Calculated properties

1. LiInTe2 (No. 122), lattice fixed to that of LiGaTe2: PBE0@PBE theoretical direct gap Eg,dir 3.107 eV [experiment: unstrained LiInTe2 (tetragonal, I-42d): band gap = 1.5 eV (direct)]
2. ZnSe (No. 129): PBE0 theoretical direct gap Eg,dir 2.956 eV [experiment: ZnSe (zincblende, F-43m): band gap = 2.7 eV (298 K)]